DFT results

Task: estimate the HSE06 result for an O vacancy near the interface of monoclinic-phase ZrO2(001) on an amorphous SiO2 layer (5.9 Å into monoclinic ZrO2 from interface 1, site bonded to 3 Zr) (remark: one site in one model; this method missed its lab check).
Answer: transition level above valence band of amorphous SiO2 (+1/0) 4.62 eV, transition level below conduction band of amorphous SiO2 (+1/0) 2.86 eV, transition level above valence band of monoclinic ZrO2 (0/-1) 5.04 eV, transition level below conduction band of monoclinic ZrO2 (0/-1) 0.16 eV, transition level above valence band of amorphous SiO2 (0/-1) 5.60 eV and transition level below conduction band of amorphous SiO2 (0/-1) 1.87 eV

Q: What does ωB97M-V//ωB97X-D3(BJ) give for gaseous Pd(acac)2⁻ (anion of: bis(acetylacetonato)palladium)?
A: The ground-state spin multiplicity is 2.

Q: What does r²SCAN-D4//ωB97X-D3(BJ) give for the gas-phase dissociative ionization e⁻ + Rh(OAc) → Rh⁺ + OAc + 2 e⁻ (remark: not checked against measurements; an atom's spin-orbit lowering may be too small)?
A: The thermochemical threshold energy at 0 K is 11.04 eV.

Task: estimate the r2SCAN result for wurtzite AlN doped with 33.3% Gd on the cation sites ((0001) film, equibiaxial strain +3%, one SQS realization, cell contents Al32Gd16N48) (remark: not checked against measurements).
Answer: longitudinal sound speed along c at open circuit 6.81 km/s

Q: What does RPBE//PBE0-D3(BJ) give for the gas-phase reaction Al(CH3)ClF → AlClF + CH3 (remark: not checked against measurements)?
A: The reaction enthalpy at 298 K is 312.8 kJ/mol.

Q: What does HSE06 give for Re on Al's site in wurtzite AlN (space group P63mc) (in its lowest form at each charge) (remark: not checked against measurements)?
A: The transition level above valence band (+2/+1) is 2.31 eV, the pressure coefficient of the transition level's height above the valence band (+2/+1) is -6 meV/GPa and the pressure coefficient of the transition level's depth below the conduction band (+2/+1) is 50 meV/GPa.

Task: estimate the CCSD(T)//PBE0-D3(BJ) result for the gas-phase reaction GeEt4 → GeHEt3 + C2H4 (remark: not checked against measurements).
Answer: reaction enthalpy at 298 K 115.2 kJ/mol

Q: What does harmonic transition-state theory on optB88-vdW//rev-vdW-DF2 give for the formation of N(CH3)2* and SiF2* from SiF2N(CH3)2* on (021)-oriented C49-TiSi2 with silicon termination (axis convention a < c < b) (remark: the same calculation in rev-vdW-DF2 missed its lab check on barriers)?
A: The log10 of the forward rate constant in s⁻¹ (200 °C) is 6.4, the log10 of the forward rate constant in s⁻¹ (300 °C) is 7.7, the log10 of the forward rate constant in s⁻¹ (400 °C) is 8.7 and the log10 of the backward rate constant in s⁻¹ (300 °C, per site at unit coverages) is 5.9.

Task: estimate the HSE06 on r²SCAN geometries result for an O atom (bonded to 2 Ga and 1 Zn at 1.83 to 1.90 Å) in amorphous InGaZnO4 quenched at 3 K/ps (defect-free quenched configuration #5) (remark: such values missed their lab check; a learned potential made the glass).
Answer: quadrupole coupling C_Q of ¹⁷O 5.13 MHz

Q: What does optB88-vdW//r²SCAN+rVV10 give for tricarbonyl(trimethylenemethane)ruthenium adsorbed on a full inhibitor layer of pyridine (bound by pyridine → C5H4N* + ½ H2; 4.6 per nm²), less one molecule per cell, on clean (110) facet of Mo (1.54 nm² supercell) (remark: not checked against measurements)?
A: The molecular adsorption energy (negative if bound) is -0.64 eV.

Q: What does r²SCAN+SOC + Boltzmann transport give for NaCl-type ZrP (remark: the same calculation in r2SCAN missed its lab check; the mean free path is too short for Boltzmann transport to be reliable)?
A: The phonon-limited resistivity at 295 K is 27.8 μΩ cm, the phonon-limited resistivity at 373 K is 35.5 μΩ cm and the phonon-limited resistivity at 673 K is 63.1 μΩ cm.

Q: What does RPBE//rev-vdW-DF2 give for TiHF(a) → TiH(a) + F(a) on TiN(100)-N/Ti?
A: The activation barrier from the adsorbed reactant is 1.57 eV.

Q: What does scalar-relativistic r²SCAN give for the barium–thallium neutral-atom pair in isolation (positive sign corresponds to δ+ on Tl, lowest electronic state obtained)?
A: The dipole moment (0.4 Å apart) is -3.18 D, the dipole moment (0.45 Å apart) is -4.18 D, the dipole moment (0.5 Å apart) is -3.95 D, the dipole moment (0.6 Å apart) is -2.39 D, the dipole moment (0.7 Å apart) is 0.01 D and the dipole moment (0.8 Å apart) is 1.12 D.

Task: estimate the HSE06 (relaxed in HSE06) result for interstitial H in amorphous In-Ga-Zn oxide (In:Ga:Zn = 2:2:1) (mean over samples) (remark: a learned potential made the glass; the activation energy is too high, to judge by measurements).
Answer: long-range migration barrier from the deepest site (charge +1) 1.36 eV

Task: estimate the RPBE//rev-vdW-DF2 result for cleavage of hydrogen from surface-bound W(CH3)6, with W(CH2)(CH3)5 and H both staying adsorbed, on tetragonal WSi2(112) terminated by silicon (remark: only an estimate, as no saddle converged).
Answer: energy of the transition state relative to the gas-phase reactant 1.49 eV

Q: What does r2SCAN give for the perfect dislocation of pure screw character in Ge (space group Fd-3m, #227) (Burgers vector 1/2⟨110⟩, line along ⟨110⟩, core structure: glide set, reconstructed with a double period, dipole array with cores 20 Å apart) (remark: not checked against measurements)?
A: The core energy (core radius b) is 0.352 eV/Å, the line energy (core and elastic parts) is 0.798 eV/Å, the prelogarithmic elastic factor is 0.419 eV/Å and the excess volume per unit length is 3.2 Å³/Å.

Task: estimate the HSE06-D3(BJ)//r²SCAN+rVV10 result for (1-ethyl-1,4-cyclohexadiene)(ethylbenzene)ruthenium adsorbed on Cu2O(100) with a bridging OH density of 5.6 nm⁻², as a model of the native oxide on Cu (1.43 nm² supercell) (remark: not checked against measurements; crowded by its periodic images).
Answer: molecular adsorption energy (negative if bound) -1.35 eV

Q: What does r2SCAN give for interstitial H near the Si3N4/GaN interfaces on both polar faces (5.4 Å into the GaN from interface 2, the N face, (000-1), of GaN against Si3N4, bonded to 1 Ga + 1 N at charge +1, bonded to 3 Ga at charge -1) (remark: one site in one model; a metastable level in HSE06; the H stays a proton, with its electrons on the stack's own atoms; the same calculation in HSE06 missed its lab check)?
A: The transition level above valence band of GaN (0/-1) is 1.48 eV.

Q: What does HISS give for hydrogen interstitial defect in a-In-Ga-O, In/Ga = 1/1 (remark: a learned potential made the glass; the activation energy is too high, to judge by measurements)?
A: The standard deviation over samples of the long-range migration barrier from the deepest site (charge +1) is 0.15 eV.

Task: estimate the rev-vdW-DF2 result for adsorbed AlH(CH3)2 on Al/Ir-terminated IrAl(110) (remark: a bond is so stretched that an adsorbate may be little more than its pieces).
Answer: zero-point energy change on adsorption 0.03 eV, net Bader charge on the adsorbate 0.46 e, work function change on adsorption (one adsorbate per 1.02 nm²) -0.07 eV and highest harmonic wavenumber of the adsorbate 2983 cm-1

Q: What does HSE06 at r²SCAN's lattice give for a B_{i} center in zinc-blende SiGe (an ordered alloy, charge +1, C3v symmetry, local vibrational mode: the 3rd highest of 3 found about its light atoms, mostly of atoms other than the defect's B, 2-fold degenerate, in a phonon gap) (remark: its lab check passed, but had no case like this; the structure may be metastable in r2SCAN; further local modes may be missing)?
A: The harmonic wavenumber (64-site cell, one k-point) is 269 cm-1.

Task: estimate the HSE06 result for a Sb_{N} center in wurtzite GaN (charge +1, spin 1/2, about C1 symmetry, nucleus: Ga with 3 N at 1.93 Å and 1 Sb at 2.40 Å, 2.4 Å from the atom with the most spin) (remark: the isotropic part lacks core polarization).
Answer: principal ⁶⁹Ga hyperfine value (smallest in size) -40.6 MHz, principal ⁶⁹Ga hyperfine value (middle in size) -41.4 MHz and principal ⁶⁹Ga hyperfine value (largest in size) -47.5 MHz

Task: estimate the r2SCAN result for an isolated Na atom dissolved in borosilicate glass (B/Si = 4/15) (net charge +1, mean of per-cell minimum-energy sites) (remark: this method missed its lab check; the glass is a bond-switching model).
Answer: distance from Na to its nearest atom 2.46 Å

Q: What does CCSD(T)//ωB97X-D3(BJ) give for the gas-phase reaction HfCpCl3 + SiH(NH2)3 → HfHCl3 + Si(NH2)3(cyclo[CHCHCHCHCH]) (second reactant: a molecular model of a hydride on nitride; surface modeled: silicon nitride) (remark: not checked against measurements)?
A: The reaction enthalpy at 298 K is 196.6 kJ/mol.

Q: What does r²SCAN+rVV10 give for the ligand transfer F* + Zn(CH3)2 → CH3* + ZnF(CH3), which hands CH3 to a top Zn atom (originally bonded to 4 F and 1 O) on fluorinated wurtzite ZnO (10-10) surface with an F coverage of 11.9 nm⁻² (1.34 nm² surface cell) (remark: other bonds change too; the surface is metastable, as it has a lower form)?
A: The zero-point correction to the activation barrier (from an intermediate) is 0.01 eV, the zero-point correction to the transition-state energy (relative to the separated reactants) is 0.03 eV and the zero-point correction to the reaction energy (from the separated reactants to the separated products) is 0.02 eV.

Task: estimate the LDA result for tetragonal (P42/nmc) Hf0.25Zr0.75O2:Sr with Sr at a cation-site fraction of 3.12% and compensating V_O at an O-site fraction of 1.56% (unstressed, disorder represented by a single Zr24Hf7SrO63 quasirandom cell) (remark: the same calculation in r2SCAN+rVV10 missed its lab check).
Answer: mean static permittivity (at fixed strain) 39.0, lowest principal static permittivity (at fixed strain) 31.5, middle principal static permittivity (at fixed strain) 37.0 and highest principal static permittivity (at fixed strain) 48.4

Task: estimate the HSE06 result for a Si_{Al} center in sapphire (Al2O3) (most stable geometry for each charge state) (remark: not checked against measurements).
Answer: change in formation energy at a hydrostatic volume change of -1.5% (charge -1, Fermi level at the valence band top) 222 meV, change in formation energy at a hydrostatic volume change of +1.5% (charge -1, Fermi level at the valence band top) -225 meV, change in formation energy at -2% biaxial strain in the (001) plane (charge -1, Fermi level at the valence band top) 499 meV, change in formation energy at +2% biaxial strain in the (001) plane (charge -1, Fermi level at the valence band top) -760 meV, change in formation energy at -1% strain under uniaxial stress along [100] (charge -1, Fermi level at the valence band top) 88 meV and change in formation energy at +1% strain under uniaxial stress along [100] (charge -1, Fermi level at the valence band top) -132 meV

Task: estimate the r²SCAN on r²SCAN+rVV10 geometries result for a C atom (bonded to 3 H and N; one of 2 alike) of intact adsorbed HNMe2 on bare Ru(0001) (coverage 0.99 per nm²).
Answer: Bader charge of C (ground state) 0.28 e, Bader charge of C (with the core hole, counting its charge) -0.81 e and adsorbate's gain of Bader electrons with the core hole (which overstates the charge transfer) 0.40

Q: What does HSE06 on r²SCAN geometries give for vacancy-mediated migration of W in MoN (space group Pnma, #62) (Mo-site substitution plus Mo vacancy, b < c < a cell convention) (remark: not checked against measurements; the perfect host can distort, which makes this less sure; a hybrid on so coarse a k-mesh is unreliable in a metal; activation energies built on it missed their lab check)?
A: The migration barrier (along [100]) is 2.65 eV.

Q: What does optB86b-vdW give for a 5-layer stack of WS2 in AbA CaC BcB CaC AbA stacking (atomic planes listed from the bottom, A/B/C for anions and a/b/c for cations) (remark: not checked against measurements)?
A: The lattice constant (fixed at the lone layer's) is 3.168 Å, the interlayer binding energy (per interface) is 25.10 meV/Å², the electrostatic potential step (vacuum above minus below) is 0.0 mV and the out-of-plane 2D polarization (positive upward) is 0.000 pC/m.

Q: What does HSE06-D3//r²SCAN+rVV10 give for Cl2 on Si(100)-(2×1) where every dimer carries one NH2 on one atom and one H on the other, the NH2 always on the same side of the row (molecular adsorption, coverage 0.85 nm⁻²) (remark: not checked against measurements; at best metastable, as a reacted form is lower in r2SCAN+rVV10)?
A: The adsorption energy (negative if bound) is -0.52 eV.

Task: estimate the HSE06 on r²SCAN+rVV10 geometries result for Mg and Ta co-doped wurtzite AlN (25% and 12.5% of cation sites, respectively) ((0001) film, +2% biaxial strain, one Al30Mg12Ta6N48 SQS, lowest-barrier unconstrained switching path found, 48 f.u.).
Answer: theoretical band gap (at the transition state) 3.0 eV